Calculated properties

Q: What does PBEsol on HSE06 geometries give for interstitial Ta in diamond cubic Si (space group Fd-3m) (charge 0, spin 1/2, about C3v symmetry, nucleus: Si with 4 Si at 2.34 to 2.35 Å, 4.53 Å from the atom with the most spin, mean of 3 alike) (remark: sensitive to the k-mesh; the isotropic part lacks core polarization)?
A: The isotropic ²⁹Si hyperfine coupling a is -18.7 MHz and the axial ²⁹Si hyperfine coupling b (A∥ = a + 2b) is -0.42 MHz.

Q: What does DD-PBE0 on HSE06 geometries give for a C vacancy defect in 3C-SiC (space group F-43m, no. 216) (3C polytype, charge +1, spin 1/2, about Cs symmetry, nucleus: Si with 3 C at 1.86 to 1.90 Å, 3.04 Å from the atom with the most spin) (remark: the isotropic part lacks core polarization)?
A: The isotropic ²⁹Si hyperfine coupling a is -105 MHz and the axial ²⁹Si hyperfine coupling b (A∥ = a + 2b) is -15.3 MHz.

Q: What does HSE give for Zr substituting for Si in beta-Si$_3$N$_4$ (space group P6$_3$/m, no. 176) (charge -1, spin 1/2, about Cs symmetry, nucleus: Si with 4 N at 1.73 to 1.74 Å, 4.59 Å from the atom with the most spin) (remark: the isotropic part lacks core polarization)?
A: The isotropic ²⁹Si hyperfine coupling a is -50.1 MHz and the axial ²⁹Si hyperfine coupling b (A∥ = a + 2b) is -2.82 MHz.

Task: estimate the DD-PBE0 on HSE06 geometries result for the complex formed by C substituting for O and As substituting for Si in low quartz (SiO$_2$) (charge 0, spin 1/2, about C1 symmetry, nucleus: Si with 4 O at 1.60 to 1.64 Å, 2.81 Å from the atom with the most spin) (remark: the isotropic part lacks core polarization).
Answer: isotropic ²⁹Si hyperfine coupling a -43.0 MHz and axial ²⁹Si hyperfine coupling b (A∥ = a + 2b) -3.43 MHz